Relaxed structures from a DFT study of these cases:
- an O dangling bond (backed by one Si) with added H near the interface of amorphous SiO2 on monolayer MoS2
- an O dangling bond (backed by one Si) near the interface of amorphous SiO2 on monolayer MoS2

They can include metastable forms and reference structures, such as a clean host or a free molecule. Learned potentials proposed many of the starting structures, and made any amorphous part.

A periodic cell (H7Mo16O86S32Si41, charge +3), relaxed in r2SCAN+rVV10:
182
Lattice="12.6898 0 0 0 10.9897 0 0 0 22.2049" pbc="T T T"
S 2.448 2.268 0.748
S 5.608 2.27 0.72
S 8.792 2.277 0.696
S 11.985 2.267 0.717
S 0.883 5.01 0.73
S 7.189 4.999 0.715
S 10.394 4.989 0.686
S 5.601 7.753 0.725
S 12.001 7.766 0.7
S 4.026 10.502 0.73
S 7.183 10.524 0.678
S 10.398 10.527 0.681
S 4.038 5.015 0.769
S 8.767 7.712 0.786
S 2.463 7.765 0.754
S 0.866 10.537 0.79
Mo 7.205 1.351 2.248
Mo 10.382 1.357 2.249
Mo 10.421 6.814 2.233
Mo 8.787 9.634 2.213
Mo 4.038 1.344 2.283
Mo 0.858 1.365 2.31
Mo 2.456 4.096 2.297
Mo 5.624 4.089 2.289
Mo 8.796 4.104 2.256
Mo 11.968 4.095 2.264
Mo 0.869 6.846 2.274
Mo 4.036 6.845 2.303
Mo 7.165 6.816 2.277
Mo 2.444 9.589 2.296
Mo 5.627 9.592 2.27
Mo 11.956 9.592 2.268
S 8.808 7.771 3.742
S 2.459 2.266 3.847
S 5.638 2.252 3.826
S 8.796 2.266 3.801
S 11.943 2.276 3.828
S 0.852 5.014 3.829
S 7.22 4.999 3.835
S 10.382 5.013 3.809
S 2.441 7.755 3.849
S 5.625 7.772 3.844
S 11.962 7.755 3.815
S 0.843 10.504 3.846
S 4.047 10.504 3.824
S 7.222 10.513 3.802
S 10.362 10.514 3.799
S 4.045 5.008 3.853
O 4.649 10.293 6.965
H 3.744 10.616 6.969
O 11.365 2.05 7.183
H 10.513 1.62 7.302
O 9.101 8.709 7.613
H 9.888 8.182 7.851
O 11.031 4.506 8.135
O 6.881 9.852 8.191
O 0.741 3.241 8.298
Si 11.797 3.096 8.356
Si 5.367 10.328 8.433
O 11.147 7.15 8.536
H 11.979 7.574 8.766
Si 8.167 9.137 8.865
O 5.244 0.829 9.056
O 3.165 2.474 9.232
Si 10.865 5.693 9.239
O 4.671 9.275 9.442
Si 1.61 2.688 9.576
O 9.338 5.712 9.76
O 7.808 7.876 9.817
O 8.867 10.234 9.809
Si 4.587 2.031 9.905
O 11.425 2.549 9.855
O 5.613 3.269 9.933
O 0.957 1.23 9.971
O 6.649 5.574 10.057
O 12.015 5.432 10.334
Si 7.997 6.39 10.398
O 11.212 0.042 10.52
Si 12.167 1.333 10.655
O 1.33 3.703 10.824
Si 5.587 4.626 10.812
O 4.082 5.207 10.765
O 1.708 6.283 10.943
Si 4.437 9.161 11.028
Si 9.657 10.944 10.992
O 9.019 1.442 11.225
Si 0.625 5.109 11.228
O 3.878 7.719 11.367
O 4.378 1.664 11.462
O 3.35 10.269 11.497
Si 3.202 6.294 11.561
O 5.817 9.422 11.868
O 8.104 6.283 12.018
O 12.434 1.596 12.237
Si 3.689 0.57 12.426
O 5.908 4.452 12.405
O 9.563 10.149 12.411
O 9.068 3.783 12.471
Si 8.594 2.243 12.573
O 10.54 6.03 12.552
O 6.982 2.186 12.803
O 0.226 5.169 12.814
Si 9.114 5.357 12.876
O 0.667 10.174 12.873
O 2.33 1.219 12.987
Si 0.789 0.783 13.17
O 3.1 5.977 13.152
O 12.382 7.75 13.272
Si 5.891 9.925 13.418
Si 6.089 3.319 13.543
Si 11.859 6.235 13.455
O 4.729 0.069 13.578
O 9.218 1.363 13.806
O 7.344 10.479 13.801
Si 8.933 10.744 13.79
Si 0.627 8.907 13.876
O 2.118 8.283 14.086
O 4.675 2.812 14.165
O 5.605 8.678 14.408
O 8.899 5.452 14.474
Si 2.67 6.803 14.469
O 0.41 1.063 14.715
O 6.919 3.825 14.859
O 11.39 6.055 15.009
O 9.615 10.04 15.066
O 1.478 6.066 15.317
O 0.047 9.483 15.295
O 3.974 6.907 15.433
Si 9.874 6.078 15.592
Si 4.054 2.916 15.659
O 2.871 3.989 15.68
Si 4.955 8.136 15.766
O 9.225 7.533 15.89
Si 0.182 10.982 15.893
O 3.441 1.504 16.143
Si 9.297 9.082 16.309
Si 1.756 4.891 16.391
Si 6.784 3.61 16.456
O 4.111 9.342 16.478
O 11.592 0.517 16.713
O 5.203 3.371 16.733
O 0.501 3.96 16.889
O 6.087 7.683 16.871
O 1.422 10.981 16.942
O 7.636 2.3 16.956
O 9.901 5.243 16.989
O 7.897 9.562 17.017
Si 2.587 1.003 17.409
O 7.353 4.852 17.371
O 10.512 9.119 17.372
O 2.34 5.571 17.758
Si 6.805 8.729 17.889
Si 8.805 4.901 18.124
Si 4.023 9.63 18.065
Si 11.212 0.889 18.225
O 9.615 1.035 18.301
O 1.943 2.227 18.257
Si 0.597 3.151 18.308
O 3.552 0.151 18.397
Si 8.374 2.058 18.387
O 0.116 8.365 18.531
O 5.573 9.525 18.619
O 12.002 2.237 18.673
O 2.929 8.59 18.683
Si 11.354 9.067 18.721
O 9.012 3.48 18.865
O 7.685 8.162 19.14
H 6.612 0.96 19.226
O 11.614 10.612 19.214
Si 2.046 5.363 19.334
O 8.993 5.973 19.348
Si 1.508 8.268 19.392
O 7.321 1.544 19.516
O 0.851 4.253 19.488
H 3.963 4.281 19.62
Si 8.965 7.496 19.814
O 10.387 8.257 19.791
O 1.598 6.769 20.012
O 3.394 4.884 20.11
H 0.807 10.112 20.36
O 1.309 9.329 20.622
O 8.535 7.527 21.47

A periodic cell (H7Mo16O86S32Si41, charge +4, net moment 1 μB), relaxed in r2SCAN+rVV10:
182
Lattice="12.6898 0 0 0 10.9897 0 0 0 22.2049" pbc="T T T"
S 1.062 0.048 1.478
S 7.399 0.049 1.475
S 10.577 0.048 1.46
S 4.233 0.054 1.467
S 2.645 2.804 1.47
S 5.82 2.799 1.473
S 8.989 2.792 1.468
S 12.167 2.798 1.463
S 1.063 5.549 1.466
S 7.4 5.537 1.473
S 10.576 5.546 1.465
S 4.236 5.552 1.473
S 2.653 8.295 1.484
S 5.815 8.296 1.466
S 8.993 8.293 1.468
S 12.161 8.288 1.477
Mo 1.058 1.88 3.024
Mo 4.23 1.89 3.021
Mo 7.406 1.878 3.026
Mo 10.58 1.882 3.019
Mo 2.654 4.637 3.023
Mo 5.809 4.625 3.028
Mo 8.996 4.627 3.019
Mo 12.155 4.631 3.015
Mo 1.059 7.374 3.021
Mo 4.237 7.384 3.032
Mo 7.408 7.37 3.01
Mo 10.571 7.377 3.022
Mo 2.658 10.132 3.031
Mo 5.807 10.123 3.027
Mo 8.995 10.122 3.019
Mo 12.153 10.118 3.021
S 7.405 0.048 4.576
S 10.572 0.046 4.558
S 1.055 0.053 4.576
S 4.234 0.064 4.576
S 2.644 2.803 4.576
S 5.819 2.796 4.579
S 8.998 2.794 4.575
S 12.164 2.805 4.558
S 1.056 5.543 4.572
S 4.234 5.546 4.584
S 7.408 5.544 4.572
S 10.576 5.543 4.574
S 2.646 8.297 4.58
S 5.829 8.294 4.574
S 8.985 8.288 4.567
S 12.161 8.29 4.577
O 11.098 1.502 7.013
O 4.503 9.538 7.201
H 10.708 0.718 7.418
H 4.008 8.75 7.44
O 9.507 9.048 7.617
O 10.94 4.06 7.663
H 10.1 8.278 7.71
O 0.593 2.791 7.915
O 7.049 9.81 7.913
Si 11.649 2.65 8.034
O 11.092 6.73 7.976
H 11.968 7.074 8.183
Si 5.515 10.061 8.383
O 5.208 0.634 8.648
Si 10.778 5.295 8.726
Si 8.274 9.055 8.68
O 3.033 2.122 8.858
O 7.899 7.555 9.141
Si 1.481 2.319 9.217
O 9.248 5.316 9.224
O 5.445 3.11 9.43
Si 4.499 1.81 9.5
O 6.544 5.39 9.52
O 11.304 2.229 9.57
O 0.824 0.886 9.689
O 5.316 9.184 9.71
Si 7.956 6.108 9.832
O 11.904 5.063 9.85
O 8.618 9.874 10.022
Si 5.467 4.473 10.296
O 3.981 5.088 10.302
O 11.08 10.738 10.334
Si 12.052 1.039 10.405
O 1.228 3.397 10.414
O 1.558 5.987 10.484
O 3.554 7.604 10.729
Si 0.502 4.799 10.789
Si 4.416 8.906 11.015
Si 9.588 10.697 10.983
O 9.011 1.234 11.111
O 4.366 1.514 11.087
Si 3.045 6.137 11.094
O 3.384 10.127 11.248
O 8.065 6.059 11.449
O 5.822 4.294 11.879
O 12.347 1.414 11.953
Si 3.667 0.478 12.116
O 10.506 5.946 12.062
O 9.065 3.644 12.201
O 5.412 8.754 12.285
Si 8.542 2.127 12.374
O 0.109 4.922 12.37
Si 9.084 5.266 12.416
O 6.911 2.108 12.504
O 0.673 10.029 12.499
O 9.633 10.061 12.481
O 2.28 1.122 12.623
O 3.042 5.901 12.702
O 12.486 7.551 12.796
Si 0.754 0.627 12.854
Si 11.83 6.089 12.984
Si 5.967 3.283 13.123
O 4.688 0.057 13.31
Si 0.644 8.739 13.475
Si 5.708 9.79 13.503
O 7.229 10.311 13.492
O 8.997 1.287 13.711
O 2.17 8.204 13.7
Si 8.784 10.639 13.749
O 4.563 2.78 13.754
O 8.812 5.529 13.981
Si 2.704 6.712 14.066
O 0.375 0.856 14.401
O 6.788 3.903 14.386
O 11.341 5.96 14.528
O 1.512 6.017 14.949
O 5.48 9.042 14.902
O 0.005 9.259 14.888
O 4.068 6.785 14.95
Si 9.837 5.995 15.144
O 9.308 10.021 15.128
Si 3.973 2.847 15.271
O 2.752 3.868 15.323
O 9.23 7.423 15.599
Si 0.202 10.724 15.557
O 3.474 1.4 15.775
Si 4.758 7.944 15.835
Si 6.69 3.656 15.989
Si 1.709 4.85 16.057
O 5.12 3.398 16.295
Si 9.176 8.886 16.266
O 7.51 2.306 16.419
O 9.853 4.988 16.411
O 11.669 0.213 16.465
O 0.422 3.951 16.514
O 1.535 10.719 16.467
O 3.619 8.712 16.697
O 7.298 4.87 16.879
O 5.873 7.397 16.9
Si 2.574 0.841 16.999
O 7.801 9.162 17.105
O 10.462 8.905 17.241
O 2.31 5.49 17.436
O 9.516 1.032 17.596
Si 8.772 4.841 17.605
O 1.791 2.047 17.737
Si 11.092 0.814 17.836
Si 8.274 2.019 17.838
Si 0.51 3.045 17.881
Si 6.608 8.419 17.941
O 3.535 0.074 18.047
Si 3.795 9.463 18.118
O 11.868 2.189 18.204
O 8.869 3.429 18.386
O 5.385 9.339 18.537
H 6.639 0.725 18.699
O 9.069 6.013 18.666
O 12.626 8.485 18.74
Si 11.115 9.072 18.701
O 7.24 1.437 18.94
Si 1.986 5.243 19.018
O 11.235 10.673 19.017
O 0.845 4.071 19.098
O 2.67 8.83 19.104
O 7.358 7.822 19.255
H 3.956 4.263 19.398
Si 1.278 8.173 19.619
O 1.426 6.576 19.742
Si 8.818 7.249 19.659
O 10.058 8.304 19.701
O 3.325 4.837 19.84
O 1.014 8.761 21.131
O 8.777 6.738 21.238
H 0.988 9.723 21.162

A periodic cell (H7Mo16O86S32Si41, charge +1), relaxed in r2SCAN+rVV10:
182
Lattice="12.6898 0 0 0 10.9897 0 0 0 22.2049" pbc="T T T"
S 8.62 2.156 0.746
S 10.225 4.872 0.741
S 7.004 10.412 0.725
S 10.233 10.414 0.737
S 2.263 2.162 0.796
S 5.421 2.161 0.766
S 11.816 2.153 0.772
S 0.707 4.901 0.787
S 3.852 4.901 0.813
S 7.012 4.876 0.755
S 2.283 7.645 0.809
S 5.413 7.637 0.762
S 8.618 7.608 0.846
S 11.836 7.655 0.761
S 0.675 10.43 0.827
S 3.834 10.398 0.777
Mo 3.854 1.242 2.339
Mo 7.024 1.238 2.299
Mo 10.21 1.241 2.307
Mo 5.447 3.977 2.341
Mo 8.621 3.985 2.306
Mo 11.793 3.981 2.326
Mo 0.695 6.733 2.346
Mo 6.998 6.705 2.308
Mo 10.247 6.703 2.292
Mo 5.446 9.477 2.308
Mo 8.615 9.518 2.265
Mo 11.783 9.483 2.334
Mo 0.684 1.25 2.369
Mo 2.276 3.985 2.361
Mo 3.86 6.733 2.36
Mo 2.261 9.48 2.353
S 8.626 7.655 3.807
S 5.456 2.141 3.886
S 2.282 2.154 3.92
S 8.614 2.151 3.858
S 11.77 2.161 3.892
S 0.675 4.899 3.904
S 3.87 4.897 3.917
S 7.043 4.893 3.881
S 10.201 4.896 3.873
S 2.27 7.649 3.916
S 11.783 7.645 3.886
S 5.456 7.66 3.889
S 0.669 10.394 3.917
S 3.866 10.392 3.878
S 7.038 10.397 3.852
S 10.182 10.401 3.864
H 4.667 9.615 6.476
O 4.665 10.421 6.997
H 10.49 1.806 7.147
O 11.415 2.05 7.223
O 9.147 8.77 7.641
H 9.937 8.238 7.839
O 11.054 4.523 8.142
O 0.773 3.279 8.299
O 6.951 9.927 8.252
Si 11.832 3.12 8.361
Si 5.418 10.38 8.429
O 11.19 7.179 8.495
H 12.088 7.519 8.529
Si 8.233 9.19 8.898
O 5.281 0.874 9.052
O 3.21 2.538 9.222
Si 10.915 5.735 9.216
O 4.735 9.301 9.428
Si 1.657 2.735 9.563
O 9.399 5.777 9.761
O 7.845 7.925 9.839
Si 4.627 2.08 9.882
O 11.483 2.607 9.883
O 5.657 3.315 9.893
O 8.938 10.249 9.88
O 1.016 1.282 9.987
O 6.712 5.611 10.022
O 12.077 5.489 10.305
Si 8.047 6.436 10.392
O 11.284 0.09 10.549
Si 12.228 1.388 10.67
O 4.134 5.276 10.705
O 1.394 3.763 10.81
Si 5.632 4.675 10.761
O 1.763 6.346 10.924
Si 4.505 9.212 11.012
Si 9.736 10.981 11.035
Si 0.682 5.166 11.203
O 9.085 1.476 11.259
O 4.427 1.73 11.448
O 3.942 7.774 11.374
Si 3.263 6.347 11.532
O 3.423 10.323 11.481
O 5.889 9.478 11.847
O 8.141 6.309 12.011
O 12.504 1.662 12.25
Si 3.759 0.623 12.411
O 5.93 4.501 12.356
O 9.136 3.825 12.473
O 10.589 6.082 12.53
O 9.672 10.209 12.471
Si 8.651 2.29 12.595
O 7.038 2.25 12.806
O 0.277 5.219 12.787
O 0.724 10.223 12.844
Si 9.169 5.402 12.865
O 2.399 1.254 12.994
O 3.166 6.008 13.119
Si 0.853 0.827 13.168
O 12.435 7.797 13.224
Si 11.91 6.285 13.426
Si 5.967 9.976 13.398
Si 6.125 3.388 13.506
O 4.806 0.119 13.557
O 9.269 1.429 13.843
Si 0.685 8.946 13.834
O 7.417 10.529 13.791
Si 9.005 10.806 13.831
O 2.179 8.325 14.023
O 4.721 2.855 14.129
Si 2.728 6.849 14.427
O 5.683 8.716 14.373
O 8.964 5.501 14.462
O 0.464 1.083 14.711
O 6.924 3.963 14.809
O 11.45 6.111 14.983
O 9.665 10.117 15.126
O 1.523 6.126 15.263
O 0.108 9.497 15.26
O 4.027 6.969 15.392
Si 4.083 2.987 15.614
O 2.859 4.013 15.571
Si 9.936 6.136 15.579
Si 5.017 8.192 15.733
O 9.293 7.596 15.851
Si 0.254 10.986 15.883
O 3.517 1.569 16.13
Si 1.78 4.93 16.326
Si 6.791 3.745 16.407
Si 9.363 9.124 16.351
O 4.188 9.421 16.414
O 11.683 0.506 16.721
O 5.204 3.525 16.675
O 0.516 4.012 16.815
O 6.127 7.726 16.848
O 7.613 2.411 16.874
O 1.531 10.975 16.876
O 9.953 5.293 16.966
O 7.949 9.579 17.044
O 7.392 4.968 17.318
Si 2.638 1.047 17.374
O 10.569 9.118 17.415
O 2.398 5.584 17.677
Si 6.841 8.749 17.9
Si 4.067 9.687 18.008
O 9.614 1.134 18.1
Si 8.837 4.977 18.099
Si 11.207 0.955 18.189
O 1.937 2.26 18.179
Si 0.604 3.207 18.245
Si 8.367 2.128 18.291
O 3.611 0.209 18.365
O 11.989 2.322 18.593
O 2.96 8.638 18.568
O 5.604 9.573 18.584
O 0.116 8.498 18.691
O 8.996 3.538 18.808
Si 11.333 9.162 18.827
H 6.687 0.909 19.168
O 7.67 8.167 19.161
O 11.494 10.729 19.247
Si 2.104 5.402 19.265
O 9.047 6.037 19.311
O 7.338 1.574 19.412
O 0.892 4.307 19.405
Si 1.584 8.35 19.397
H 3.942 4.199 19.641
O 1.664 6.814 19.91
Si 8.946 7.526 19.89
O 10.336 8.347 19.858
O 3.45 4.929 20.027
O 1.54 9.436 20.593
H 2.377 9.798 20.9
O 8.469 7.445 21.492

A periodic cell (H7Mo16O86S32Si41, charge -1), relaxed in r2SCAN+rVV10:
182
Lattice="12.6898 0 0 0 10.9897 0 0 0 22.2049" pbc="T T T"
S 3.993 0.192 1.248
S 7.171 0.183 1.246
S 8.76 2.935 1.245
S 7.168 5.675 1.244
S 10.347 5.68 1.245
S 8.76 8.423 1.237
S 0.82 0.191 1.26
S 10.342 0.179 1.252
S 2.406 2.947 1.255
S 5.589 2.945 1.25
S 11.928 2.94 1.253
S 0.825 5.688 1.262
S 4.002 5.682 1.265
S 2.428 8.423 1.301
S 5.586 8.423 1.254
S 11.922 8.424 1.262
Mo 0.824 2.022 2.814
Mo 3.998 2.026 2.802
Mo 7.173 2.018 2.804
Mo 10.343 2.018 2.808
Mo 2.413 4.771 2.822
Mo 5.59 4.768 2.822
Mo 8.759 4.768 2.801
Mo 11.927 4.77 2.817
Mo 0.82 7.513 2.826
Mo 4.008 7.506 2.827
Mo 7.185 7.505 2.797
Mo 10.336 7.508 2.807
Mo 2.411 10.273 2.82
Mo 5.583 10.267 2.804
Mo 8.752 10.251 2.809
Mo 11.928 10.258 2.817
S 0.822 0.193 4.375
S 3.997 0.206 4.355
S 7.167 0.187 4.363
S 10.33 0.181 4.357
S 2.414 2.934 4.369
S 5.588 2.929 4.365
S 8.757 2.934 4.361
S 11.927 2.941 4.361
S 0.82 5.683 4.381
S 4.003 5.678 4.382
S 7.182 5.682 4.367
S 10.337 5.681 4.368
S 2.414 8.436 4.379
S 5.602 8.428 4.354
S 8.754 8.422 4.365
S 11.918 8.427 4.376
H 4.995 9.266 6.416
H 10.581 0.924 7.026
O 11.443 1.346 7.072
O 4.721 9.916 7.076
H 11.706 6.55 7.223
O 10.99 3.922 7.773
H 10.21 8.25 7.811
O 9.637 9.034 7.811
O 11.053 6.577 7.931
O 0.716 2.758 8.045
Si 11.78 2.543 8.09
O 7.173 9.797 8.114
Si 5.606 10.078 8.407
Si 10.832 5.193 8.774
Si 8.393 9.011 8.832
O 5.343 0.582 8.97
O 3.142 2.081 9.039
Si 1.581 2.276 9.342
O 7.987 7.504 9.256
O 9.334 5.254 9.376
O 5.166 9.01 9.538
O 11.405 2.148 9.641
O 5.523 3.097 9.616
Si 4.596 1.789 9.71
O 6.618 5.355 9.655
O 0.937 0.838 9.814
O 11.97 5.022 9.912
Si 8.037 6.062 9.942
O 8.712 9.772 10.222
O 4.062 5.114 10.426
Si 12.143 0.971 10.486
O 1.303 3.362 10.535
Si 5.538 4.469 10.462
O 11.181 10.665 10.453
O 1.618 5.952 10.598
Si 0.554 4.765 10.867
O 3.563 7.607 11.002
Si 4.478 8.904 10.978
Si 9.697 10.644 11.12
O 9.111 1.179 11.218
Si 3.091 6.109 11.237
O 4.434 1.558 11.306
O 3.499 10.158 11.266
O 8.124 6.032 11.561
O 12.431 1.348 12.042
O 5.856 4.313 12.053
O 10.562 5.931 12.144
O 5.637 8.852 12.118
Si 3.752 0.437 12.246
O 9.158 3.608 12.265
O 0.15 4.877 12.45
O 6.996 2.094 12.545
Si 8.62 2.092 12.47
Si 9.152 5.224 12.502
O 0.76 9.961 12.611
O 9.773 10.044 12.628
O 2.353 1.043 12.763
O 3.056 5.811 12.838
O 12.553 7.503 12.904
Si 0.823 0.562 12.959
Si 11.88 6.045 13.071
Si 6.062 3.226 13.232
O 4.739 10.913 13.432
Si 5.86 9.728 13.47
O 7.335 10.352 13.528
Si 0.707 8.682 13.6
O 9.119 1.292 13.808
O 2.22 8.127 13.848
O 4.665 2.69 13.875
Si 8.889 10.66 13.857
O 8.871 5.478 14.059
Si 2.75 6.63 14.204
O 0.417 0.799 14.494
O 6.875 3.821 14.508
O 11.39 5.914 14.61
O 5.707 8.777 14.752
O 0.055 9.218 14.998
O 1.562 5.94 15.09
O 4.121 6.702 15.069
Si 9.878 5.96 15.229
O 9.343 10.014 15.238
Si 4.06 2.781 15.387
O 2.835 3.805 15.402
O 9.283 7.407 15.627
Si 0.234 10.69 15.671
Si 4.914 7.89 15.838
O 3.524 1.34 15.875
Si 6.775 3.585 16.115
Si 1.788 4.751 16.177
O 5.198 3.327 16.409
Si 9.211 8.849 16.352
O 11.694 0.209 16.539
O 9.895 4.94 16.472
O 7.611 2.26 16.56
O 0.495 3.859 16.621
O 3.837 8.849 16.577
O 1.566 10.686 16.58
O 7.358 4.824 16.982
O 5.947 7.344 16.968
Si 2.632 0.788 17.108
O 7.818 9.121 17.148
O 10.497 8.89 17.297
O 2.399 5.378 17.549
Si 8.839 4.853 17.713
O 9.58 0.995 17.771
O 1.879 2.002 17.858
Si 11.152 0.734 17.965
Si 8.361 2.016 17.996
Si 0.577 2.974 18.007
O 3.588 0.011 18.146
Si 6.694 8.34 18.053
Si 3.891 9.407 18.104
O 11.95 2.107 18.322
O 8.97 3.437 18.489
O 5.443 9.264 18.601
O 9.152 6.081 18.656
O 12.643 8.345 18.655
Si 11.137 8.97 18.782
O 2.734 8.627 18.914
H 6.85 0.668 18.992
O 7.324 1.494 19.12
Si 2.043 5.183 19.141
O 11.341 10.573 19.09
O 0.903 4.009 19.209
O 7.436 7.787 19.346
Si 1.305 8.133 19.533
H 3.895 4.05 19.727
O 1.471 6.54 19.779
O 10.108 8.248 19.776
Si 8.866 7.127 19.914
O 3.365 4.805 19.989
O 1.003 8.975 20.874
O 8.752 6.525 21.33
H 1.684 8.983 21.559

A periodic cell (H7Mo16O86S32Si41, net moment 1 μB), relaxed in r2SCAN+rVV10:
182
Lattice="12.6898 0 0 0 10.9897 0 0 0 22.2049" pbc="T T T"
S 2.421 2.513 0.986
S 5.595 2.509 0.98
S 8.774 2.5 0.972
S 11.953 2.503 0.98
S 0.849 5.245 0.984
S 4.019 5.247 1.005
S 7.165 5.218 0.991
S 10.37 5.224 0.973
S 8.771 7.948 0.959
S 2.445 7.975 1.003
S 5.59 7.984 0.973
S 11.958 7.996 0.967
S 4.002 10.745 0.963
S 0.832 10.773 1.002
S 7.178 10.75 0.958
S 10.368 10.75 0.964
Mo 4.011 1.588 2.529
Mo 7.184 1.582 2.526
Mo 10.363 1.585 2.53
Mo 8.774 4.327 2.535
Mo 11.947 4.33 2.539
Mo 0.842 7.078 2.538
Mo 7.19 7.067 2.518
Mo 10.36 7.067 2.509
Mo 2.421 9.827 2.533
Mo 5.599 9.827 2.515
Mo 8.772 9.83 2.511
Mo 11.942 9.827 2.529
Mo 0.841 1.595 2.553
Mo 2.43 4.336 2.553
Mo 5.599 4.324 2.56
Mo 4.021 7.076 2.557
S 2.434 2.5 4.105
S 5.601 2.482 4.097
S 8.772 2.493 4.088
S 11.939 2.506 4.093
S 4.015 5.247 4.118
S 7.196 5.25 4.098
S 0.836 5.252 4.103
S 10.356 5.252 4.089
S 2.424 8.001 4.101
S 5.614 8.006 4.088
S 8.777 7.994 4.065
S 11.935 7.993 4.081
S 0.835 10.74 4.099
S 4.009 10.745 4.063
S 7.188 10.735 4.075
S 10.349 10.738 4.082
H 4.851 9.44 6.396
H 10.448 1.447 7.043
O 4.646 10.161 6.998
O 11.365 1.704 7.16
O 9.363 8.957 7.681
H 10.024 8.254 7.797
O 10.987 4.234 7.966
H 12.013 7.116 8.005
Si 11.764 2.839 8.233
O 0.703 3.015 8.173
O 11.101 6.897 8.216
O 7.011 9.879 8.157
Si 5.455 10.225 8.391
Si 8.265 9.127 8.842
O 5.244 0.72 8.992
Si 10.846 5.482 8.998
O 3.137 2.326 9.14
O 4.879 9.138 9.444
Si 1.58 2.517 9.459
O 7.844 7.715 9.514
O 9.334 5.54 9.555
Si 4.572 1.93 9.799
O 11.414 2.396 9.777
O 5.565 3.193 9.771
O 6.626 5.471 9.842
O 0.942 1.071 9.913
O 12.006 5.286 10.104
O 8.754 10.043 10.072
Si 7.997 6.259 10.153
O 11.191 10.887 10.497
Si 12.15 1.191 10.588
Si 5.555 4.559 10.629
O 4.06 5.167 10.599
O 1.313 3.582 10.673
O 1.676 6.169 10.789
Si 0.593 4.988 11.041
Si 4.488 9.061 10.994
Si 9.676 10.838 11.086
O 9.072 1.358 11.255
O 3.794 7.662 11.269
O 4.405 1.624 11.38
Si 3.161 6.215 11.428
O 3.427 10.221 11.385
O 8.095 6.202 11.772
O 5.812 9.238 11.932
O 12.431 1.507 12.159
O 5.875 4.41 12.221
Si 3.721 0.517 12.333
O 10.536 6.029 12.333
O 9.103 3.746 12.377
Si 8.607 2.216 12.553
O 0.175 5.063 12.621
O 9.69 10.15 12.561
O 6.988 2.178 12.707
Si 9.116 5.347 12.679
O 0.71 10.097 12.744
O 2.345 1.149 12.875
O 3.066 5.891 13.021
Si 0.808 0.701 13.073
O 12.455 7.665 13.083
Si 11.854 6.178 13.251
Si 6.063 3.316 13.395
Si 5.905 9.872 13.43
O 4.736 0.018 13.507
Si 0.664 8.824 13.739
O 7.351 10.49 13.719
O 9.186 1.393 13.845
Si 8.934 10.766 13.867
O 4.655 2.792 14.022
O 2.166 8.228 13.954
O 8.86 5.539 14.254
Si 2.698 6.742 14.349
O 5.678 8.708 14.519
O 0.423 0.954 14.614
O 6.869 3.901 14.684
O 11.376 6.01 14.795
O 1.495 6.054 15.217
O 0.053 9.376 15.15
O 9.515 10.082 15.191
O 4.027 6.836 15.274
Si 9.867 6.054 15.406
Si 4.031 2.905 15.521
O 2.817 3.943 15.522
O 9.269 7.507 15.78
Si 4.944 8.061 15.791
Si 0.213 10.859 15.794
O 3.464 1.481 16.02
Si 6.747 3.67 16.286
Si 1.749 4.866 16.294
Si 9.275 9.008 16.366
O 4.013 9.199 16.486
O 11.654 0.394 16.635
O 5.166 3.43 16.564
O 7.577 2.34 16.74
O 0.467 3.961 16.747
O 9.884 5.086 16.698
O 1.506 10.854 16.763
O 6.013 7.573 16.927
O 7.863 9.387 17.095
O 7.338 4.904 17.171
Si 2.588 0.95 17.268
O 10.519 9.026 17.375
O 2.357 5.5 17.662
Si 8.811 4.913 17.905
O 9.559 1.065 17.959
Si 6.749 8.589 17.985
Si 11.147 0.868 18.088
O 1.862 2.16 18.053
Si 3.964 9.588 18.061
Si 8.328 2.077 18.168
Si 0.542 3.12 18.157
O 3.562 0.152 18.283
O 11.919 2.245 18.475
O 5.509 9.472 18.6
O 8.95 3.493 18.665
O 0.015 8.424 18.693
O 2.84 8.641 18.742
Si 11.227 9.093 18.82
O 9.11 6.07 18.965
H 6.724 0.797 19.11
O 11.418 10.677 19.175
O 7.296 1.548 19.294
O 0.835 4.188 19.342
Si 2.027 5.309 19.254
O 7.537 8.033 19.267
Si 1.434 8.269 19.484
H 3.788 4.043 19.816
O 10.209 8.342 19.838
O 1.551 6.707 19.897
Si 8.888 7.372 19.905
O 3.344 4.854 20.073
O 1.26 9.279 20.734
H 2.057 9.62 21.147
O 8.628 6.902 21.418
